DFT results

compound, system, method, effective coordination number of hafnium, average bond length of Hf [angstrom], effective coordination number of nitrogen, average bond length of N [angstrom]
Al0.67Sc0.33N in the NaCl (B1) structure containing 4.17% magnesium and 4.17% hafnium on the metal sites, "zero stress, one Al28Sc16Hf2Mg2N48 special quasirandom structure (SQS)", r²SCAN+rVV10, 5.9, 2.150, 5.8, 2.112